[DFT-PBEsol] SnRu2Ce2 (Cmmm, no. 65): PBEsol gap of the bands other than f, at the valence in the Hubbard-I limit = 0.0 eV